VB4 (Immm, No. 71) (lattice parameters set to MnB4 values) was studied in DFT-PBEsol, where its ⟨dNN⟩ equals 1.778 angstrom and its ⟨dNN⟩ (V site, 12-fold coordination) equals 2.135 angstrom.